{"formula": "H2O attack on the Si–Si bond of the silicon model cluster SiH3–SiH3 in aqueous solution", "case": "microsolvated by 2 additional waters, in pure water, direct adduct-free channel", "xc": "ωB97M-V/C-PCM//B3LYP-D4", "remark": "this method missed its lab check; the change with temperature is unreliable", "log10 of the per-bond transition state theory rate in s⁻¹ at 80 °C in pure H2O": -11.4, "log10 of the per-bond transition state theory rate in s⁻¹ at 160 °C in pure H2O": -8.3}
{"formula": "solution-phase oxidation of the Ge-Ge linkage of GeH2(GeH3)-GeH3 (a molecular cluster representing germanium) by H2O2 together with F⁻ in water", "case": "3 more explicit waters, c(etchant) = 1 mol/L, etchant preassembled, oxidation in one step", "xc": "ωB97M-V/C-PCM//B3LYP-D4", "remark": "this method missed its lab check; the change with temperature is unreliable; ωB97M-V's barriers for Ge and SiGe are far above those from measured etch rates", "log₁₀(k_TST/s⁻¹) per bond (80 °C, [preassociated etchant] = 1 M)": -12.4}
{"formula": "HCl etching of the In-O bond of the In(OH)2(H2O)-OZn(OH)(H2O)2 cluster (model of an In, Ga, Zn or Sn oxide, e.g. IGZO or ITO) in water", "case": "with 3 extra waters treated explicitly, 1 mol L⁻¹ preassembled etchant, metal first coordinates the incoming group", "xc": "PBE0-D3(BJ)/SMD//B3LYP-D4", "remark": "this method missed its lab check; the change with temperature is unreliable; the metal has fewer neighbors than in many solids, so may react far more easily than its film; the metal may hold too few waters; ωB97M-V's barriers on metals are below measured ones; forms with a further bridge, which can be much lower, were left out", "log₁₀(k_TST/s⁻¹) per bond (80 °C, [preassociated etchant] = 1 M)": 7.5}
{"formula": "Si-O cleavage by aqueous HF/H3PO4 in a Si(OSiH3)2(OH)-OH cluster representing SiO2", "case": "associative mechanism, 3 additional explicit waters, preformed etchant complex at 1 mol/L", "xc": "PBE0-D3(BJ)/SMD//B3LYP-D4", "remark": "this method missed its lab check; the change with temperature is unreliable", "log₁₀(k_TST/s⁻¹) per bond (80 °C, [preassociated etchant] = 1 M)": 2.1, "log₁₀(k_TST/s⁻¹) per bond (160 °C, [preassociated etchant] = 1 M)": 1.9}